Compound  System  Functional  Remark  Result
amorphous Ga-Zn oxide (Ga:Zn = 1:5)  O atom (of a hydroxyl; neighbours Zn at 1.92 Å (which has 4 O), Zn at 2.08 Å (5 O), Zn at 2.09 Å (4 O); H at 1.003 Å; 1.0 Å from the defect) at interstitial H (charge +1; as a hydroxyl; nearest metals Zn at 2.5 Å, Zn at 2.6 Å, Zn at 2.6 Å, Zn at 2.7 Å and Zn at 2.7 Å)  r2SCAN with half a core hole  such values missed their lab check; a learned potential made the glass; includes a lasting rearrangement of the glass  shift of the onset of the O K-edge absorption (relative to the same atom without the defect) 1.75 eV; shift of the centroid of the O K-edge absorption (relative to the same atom without the defect) 1.32 eV
Ge  Ga_Ge-v_Ge, at the measured lattice, charge 0, spin 1/2, about Cs symmetry, nucleus: Ga with 3 Ge at 2.42 to 2.43 Å, part of the defect, 3.98 Å from the atom with the most spin  r2SCAN on HSE06 geometries  sensitive to the k-mesh; the isotropic part lacks core polarization; in a test radical the isotropic part was over 25% off the all-electron value  isotropic ⁶⁹Ga hyperfine coupling a 11.7 MHz; axial ⁶⁹Ga hyperfine coupling b (A∥ = a + 2b) 0.78 MHz